DFT results

## low-density amorphous InGaZnO₄ (5.24 g/cm³), O atom (bonded to 2 In and 1 Ga; 2.86 Å from the defect) at interstitial H (charge -1; as a hydroxyl; nearest metals In at 2.6 Å, In at 2.6 Å, Ga at 2.7 Å, Ga at 2.8 Å and In at 2.8 Å)
HSE06 on r2SCAN geometries results
remark: such values missed their lab check; a learned potential made the glass; metals trap two of the electrons, and in HSE06 such forms are almost never as stable as charge +1
¹⁷O quadrupolar coupling constant C_Q: 4.18 MHz

## amorphous In-Ga-Zn oxide (In:Ga:Zn = 2:3:1), O atom (bonded to 2 In and 1 Zn; 4.00 Å from the defect) at interstitial H (charge +1; as a hydroxyl; nearest metals Ga at 2.4 Å, Zn at 2.8 Å, In at 2.8 Å, In at 3.4 Å and In at 3.5 Å)
LAK on r2SCAN geometries results
remark: such values missed their lab check; a learned potential made the glass
¹⁷O quadrupolar coupling constant C_Q: 3.85 MHz